{"formula": "MnNi2As", "sg": "P4/mmm", "xc": "r²SCAN", "density of electronic states g(E) within roughly 0.4 eV on either side of the Fermi level [states/eV per atom]": 0.581, "spin polarisation of the electronic states near the Fermi level [%]": -20.72, "largest local magnetic moment (spin contribution) [μ_B]": 3.714}
{"formula": "Cr3Se4", "sg": "P-1, no. 2", "case": "+3% biaxial strain in the (001) plane", "xc": "GGA-PBEsol", "density of electronic states g(E) within roughly 0.4 eV on either side of the Fermi level [states/eV per atom]": 0.489, "largest local magnetic moment (spin contribution) [μ_B]": 2.730, "E(ε) − E(0) [meV/atom]": 10.01, "mean in-plane stress σ∥ (positive = tensile) [GPa]": 2.928, "measured": "unstrained Cr3Se4 (C2/m): ordered moment = 3 μB (for Cr, 4.2 K, Cr II site)"}
{"formula": "YInRu2O7", "sg": "Imma", "xc": "GGA-PBEsol", "remark": "not the ground state", "density of electronic states g(E) within roughly 0.4 eV on either side of the Fermi level [states/eV per atom]": 0.652, "spin polarisation of the electronic states near the Fermi level [%]": -26.83, "largest local magnetic moment (spin contribution) [μ_B]": 0.781}
{"formula": "Ru2Ir9Co", "sg": "P4/mmm, no. 123", "xc": "r²SCAN", "density of electronic states g(E) within roughly 0.4 eV on either side of the Fermi level [states/eV per atom]": 0.924, "spin polarisation of the electronic states near the Fermi level [%]": -2.61, "largest local magnetic moment (spin contribution) [μ_B]": 1.990}
{"formula": "SrFeCr2O8", "sg": "P-3m1, no. 164", "case": "-1% uniaxial strain along [11-20]", "xc": "PBEsol+SOC", "density of electronic states g(E) within roughly 0.4 eV on either side of the Fermi level [states/eV per atom]": 0.264, "largest local magnetic moment (spin contribution) [μ_B]": 3.527, "maximum absolute m_orb over all atomic sites [μ_B]": 0.067}
{"formula": "Ag3GeS4", "sg": "Pmn21, no. 31", "case": "-1% uniaxial strain along [001]", "xc": "r2SCAN-L", "density of electronic states g(E) within roughly 0.4 eV on either side of the Fermi level [states/eV per atom]": 0.634}
{"formula": "Ta8CP3", "sg": "P422", "xc": "LDA", "density of electronic states g(E) within roughly 0.4 eV on either side of the Fermi level [states/eV per atom]": 0.565}
{"formula": "Ni5AgIn9", "sg": "P31m, no. 157", "case": "+2% biaxial strain in the (0001) plane", "xc": "GGA-PBEsol", "density of electronic states g(E) within roughly 0.4 eV on either side of the Fermi level [states/eV per atom]": 0.330, "mean in-plane stress σ∥ (positive = tensile) [GPa]": 3.468}
{"formula": "LaNi2S4", "sg": "I41/a, no. 88", "case": "spins alternating (001) planes", "xc": "optB88-vdW", "density of electronic states g(E) within roughly 0.4 eV on either side of the Fermi level [states/eV per atom]": 0.859, "largest local magnetic moment (spin contribution) [μ_B]": 0.218}
{"formula": "Mn2FeNi9", "sg": "P-3m1", "xc": "PBEsol+SOC", "density of electronic states g(E) within roughly 0.4 eV on either side of the Fermi level [states/eV per atom]": 0.968, "largest local magnetic moment (spin contribution) [μ_B]": 3.246, "maximum absolute m_orb over all atomic sites [μ_B]": 0.051}
{"formula": "HfCo2Sn", "sg": "P42/mmc", "case": "spins ferromagnetic", "xc": "MVS", "density of electronic states g(E) within roughly 0.4 eV on either side of the Fermi level [states/eV per atom]": 0.510, "spin polarisation of the electronic states near the Fermi level [%]": -0.51, "largest local magnetic moment (spin contribution) [μ_B]": 1.205}
{"formula": "NpB2", "sg": "P6/mmm, no. 191", "xc": "GGA-PBEsol", "density of electronic states g(E) within roughly 0.4 eV on either side of the Fermi level [states/eV per atom]": 1.021, "Voigt–Reuss–Hill shear modulus [GPa]": 213.5, "Young's modulus (Voigt–Reuss–Hill average) [GPa]": 472.7, "C11 [GPa]": 420.1, "C12 [GPa]": 67.27, "C13 [GPa]": 81.46}
{"formula": "Mg2HfZrRh2Ga2", "sg": "P-4m2", "case": "P-4m2 order with 100% unlike pairs", "xc": "r2SCAN+rVV10", "density of electronic states g(E) within roughly 0.4 eV on either side of the Fermi level [states/eV per atom]": 0.422}
{"formula": "Y5Ti3N8", "sg": "R-3m, no. 166", "case": "-0.8% uniaxial strain along [1-100]", "xc": "N12", "density of electronic states g(E) within roughly 0.4 eV on either side of the Fermi level [states/eV per atom]": 0.278, "E(ε) − E(0) [meV/atom]": 0.872, "uniaxial stress (tension positive) [GPa]": -2.736}
{"formula": "Mo2Fe3Co", "sg": "P63/mmc", "xc": "GGA-PBEsol", "density of electronic states g(E) within roughly 0.4 eV on either side of the Fermi level [states/eV per atom]": 1.249, "spin polarisation of the electronic states near the Fermi level [%]": 14.27, "largest local magnetic moment (spin contribution) [μ_B]": 1.122}
{"formula": "PtPd3Ni4", "sg": "Cm", "case": "no spin", "xc": "GGA-PBEsol", "density of electronic states g(E) within roughly 0.4 eV on either side of the Fermi level [states/eV per atom]": 2.091, "total energy minus that of the run with ferromagnetic starting moments [meV per Ni atom]": 70.96}
{"formula": "Hf3Te2Se", "sg": "C2/m, no. 12", "xc": "LDA", "density of electronic states g(E) within roughly 0.4 eV on either side of the Fermi level [states/eV per atom]": 0.614}
{"formula": "TaNiTe5", "sg": "Cmcm, no. 63", "xc": "r2SCAN+rVV10", "remark": "doubtful", "density of electronic states g(E) within roughly 0.4 eV on either side of the Fermi level [states/eV per atom]": 0.302}
{"formula": "Pt4Cu5Al3", "sg": "P3m1", "xc": "AM05", "density of electronic states g(E) within roughly 0.4 eV on either side of the Fermi level [states/eV per atom]": 0.334}
{"formula": "Nb4MoSi3C8", "sg": "P3m1, no. 156", "xc": "LDA", "density of electronic states g(E) within roughly 0.4 eV on either side of the Fermi level [states/eV per atom]": 0.470}
{"formula": "Ba2InTe4", "sg": "P21/m", "case": "+2% biaxial strain in the (001) plane", "xc": "r²SCAN", "density of electronic states g(E) within roughly 0.4 eV on either side of the Fermi level [states/eV per atom]": 0.092, "E(ε) − E(0) [meV/atom]": 4.665, "mean in-plane stress σ∥ (positive = tensile) [GPa]": 0.989}
{"formula": "Ta2TiSi2C5", "sg": "P3m1, no. 156", "case": "P3m1 order with 30% unlike pairs", "xc": "OFR2", "density of electronic states g(E) within roughly 0.4 eV on either side of the Fermi level [states/eV per atom]": 0.280}
{"formula": "C14H8CuAs6O2", "sg": "P-1, no. 2", "case": "at 3 GPa", "xc": "PBEsol+D3(BJ)", "density of electronic states g(E) within roughly 0.4 eV on either side of the Fermi level [states/eV per atom]": 0.097}
{"formula": "Nb2CoAl4", "sg": "Cm", "case": "spins ferromagnetic", "xc": "MS1", "density of electronic states g(E) within roughly 0.4 eV on either side of the Fermi level [states/eV per atom]": 0.388, "spin polarisation of the electronic states near the Fermi level [%]": -7.56, "largest local magnetic moment (spin contribution) [μ_B]": 1.552}
{"formula": "TiNiPt2AlGa", "sg": "Pmm2, no. 25", "case": "Pmm2 order with 100% unlike pairs", "xc": "optPBE-vdW", "density of electronic states g(E) within roughly 0.4 eV on either side of the Fermi level [states/eV per atom]": 0.667}
{"formula": "AgCu2GaS4", "sg": "Pmn21", "case": "-1% uniaxial strain along [001]", "xc": "PBEsol+SOC", "density of electronic states g(E) within roughly 0.4 eV on either side of the Fermi level [states/eV per atom]": 0.667}
{"formula": "μ-phase Ta7Fe6", "xc": "r²SCAN", "density of electronic states g(E) within roughly 0.4 eV on either side of the Fermi level [states/eV per atom]": 0.820, "spin polarisation of the electronic states near the Fermi level [%]": 8.97, "largest local magnetic moment (spin contribution) [μ_B]": 2.213}
{"formula": "ZrCoGe", "sg": "Pnma, no. 62", "case": "+2% uniaxial strain along [010]", "xc": "r²SCAN", "density of electronic states g(E) within roughly 0.4 eV on either side of the Fermi level [states/eV per atom]": 0.688, "E(ε) − E(0) [meV/atom]": 3.948, "uniaxial stress (tension positive) [GPa]": 3.883}
{"formula": "Al8Te3Se", "sg": "Amm2", "xc": "HISS", "density of electronic states g(E) within roughly 0.4 eV on either side of the Fermi level [states/eV per atom]": 0.248}
{"formula": "ZrPtNi3Pd", "sg": "R3m", "xc": "GGA-PBEsol", "density of electronic states g(E) within roughly 0.4 eV on either side of the Fermi level [states/eV per atom]": 1.060}
{"formula": "Pd8Zn2Pb", "sg": "C2/m, no. 12", "xc": "BEEF-vdW", "density of electronic states g(E) within roughly 0.4 eV on either side of the Fermi level [states/eV per atom]": 0.487}
{"formula": "InSb", "sg": "Pmna, no. 53", "case": "-1.5% uniaxial strain along [001]", "xc": "v2-sregTM", "density of electronic states g(E) within roughly 0.4 eV on either side of the Fermi level [states/eV per atom]": 0.523}